{"formula": "monoclinic hafnium oxide", "sg": "P2₁/c", "case": "Be-for-Hf substitution", "xc": "r2SCAN meta-GGA", "remark": "this charge state isn't settled", "Be off-site displacement, q = +2 [Å]": 1.09}